Calculated properties

[HSE06-D3(BJ) on r2SCAN+rVV10 geometries] SnSSe/ZrSe2 heterobilayer (top/bottom) in AbC/CaB stacking, upper layer S-Sn-Se bottom to top, site order bottom to top, uppercase = anion, coherently strained layers (remark: not checked against measurements; sensitive to the layer spacing, which this method didn't relax): relative energy with respect to AbC AbC stacking = 141.25 meV per unit cell